Computed values

C (Fd-3m), Te on C's site, charge +1, 1 unpaired electron by GGA-PBEsol (remark: from a small supercell, whose images affect the defect strongly) => Te-C bond length (2 nearest C atoms) 1.89 Å, stretching force constant between tellurium and each of its 2 nearest carbon atoms 28.8 eV/Å², Te–C distance (3rd nearest C atom) 1.91 Å, k_stretch(Te–C) for the 3rd nearest C 23.1 eV/Å², separation between tellurium and its 4th closest neighboring carbon atom 1.92 Å, Te–C stretching force constant for the 4th nearest C atom 27.8 eV/Å²